According to DFT-PBEsol, Zr3Nb2C4 (space group C2/m, #12) (with the lattice vectors of Ti3Nb2C4) has a density of states within about 0.2 eV of the Fermi level of 0.321 states/eV per atom.